gas-phase dissociative ionization e⁻ + PdCpH → PdH⁺ + Cp + 2 e⁻ | PBE0-D3(BJ)//ωB97X-D3(BJ) (remark: not checked against measurements) | 0 K thermochemical limit for the reaction 10.68 eV
tetragonal Ru2Al3 (space group I4/mmm), Na diffusion by exchange with a vacancy, substitutional on the Al site, paired with V_Al | RPBE on r2SCAN geometries (remark: the same calculation in r2SCAN missed its lab check; an upper bound) | activation energy of diffusion at a fixed vacancy concentration 0.91 eV